Calculated properties

compound & system & functional & remark & result \\
\hline
adsorbate-free β-Si3N4(0001) & surface N atom (bonded to H and 2 Si; donating an H bond to O; 0.3 Å below the adsorbate-free surface's top heavy atom) beside reacted acetylacetone (enol) (split into C5H7O2 (on N and Si) and H (on N)), areal coverage of 0.67 per square nanometer & PBEsol ΔSCF on r²SCAN+rVV10 geometries & its lab check passed, but had no case like this; the surface is metastable, as it has a lower form; other products may be lower & binding energy Eb of the nitrogen 1s level with respect to the vacuum level of the surface without adsorbates (calibrated to one measured line) 403.23 eV; N 1s BE shift from the substrate signal 0.42 eV \\
OH-terminated m-HfO2(001) (7.6 bridging OH nm⁻²) & N atom (in C8H25HfN4; bonded to H, 2 C and Hf; donating an H bond to O) of reacted Hf(NMe2)4 (turned into C8H25HfN4 (with H from the slab, on Hf and O)), areal coverage of 0.95 per square nanometer & HSE06 ΔSCF on r²SCAN+rVV10 geometries & its lab check passed, but had no case like this; other products may be lower & binding energy Eb of the nitrogen 1s level with respect to the vacuum level of the surface without adsorbates (calibrated to one measured line) 404.82 eV \\